Task: estimate the r2SCAN+rVV10 result for the band of the symmetric C-H stretch of CH3 bonded to N (5 modes per cell) at the reacting site after the step Hf-O-H* + Zr(NMe2)4 → Hf-O-Zr(NMe2)3* + HNMe2 (earlier: HfCl4 binds at O-H and loses Cl as HCl, then H2O replaces the grafted group's Cl with OH, releasing HCl (three times)) on α-cristobalite SiO2(101) with a single-silanol density of 4.9 nm⁻² (simulation cell of 1.6 nm²) (remark: such values missed their lab check in r2SCAN+rVV10; the product may have lower forms).
Answer: lowest harmonic frequency in the band 2925 cm-1 and highest harmonic frequency in the band 2941 cm-1